Computed values

We ran HSE06 on a silver substitutional (Ag<sub>C</sub>) in diamond (C) (charge +1, spin 1, about C3v symmetry, nucleus: Ag with 12 C at 1.89 to 2.59 Å, part of the defect, 1.89 Å from the atom with the most spin) (remark: transition-metal guests' couplings missed their lab check; the orbital term is left out, and may be large) and found that its anisotropic ¹⁰⁷Ag hyperfine constant b (A<sub>∥</sub> = a + 2b) is 22.7 MHz.
We ran DD-PBE0 on HSE06 geometries on silver replacing tin (Ag<sub>Sn</sub>) in cassiterite (SnO<sub>2</sub>) (charge 0, spin 1/2, about C2h symmetry, nucleus: Ag with 6 O at 2.02 to 2.17 Å, part of the defect and with the most spin) (remark: transition-metal guests' couplings missed their lab check; the orbital term is left out, and may be large) and found that its anisotropic ¹⁰⁷Ag hyperfine constant b (A<sub>∥</sub> = a + 2b) is -24.3 MHz.